Simulation summary

Tl3AsSe3 in R3m was studied in DFT (PBEsol) (remark: doubtful: the gap is so narrow that the bands may be inverted), where its electron effective mass equals 0.22 m_0.